MgMn3O4 (No. 221) | r2SCAN+U | net magnetic moment μ: 0.00 μ_B/atom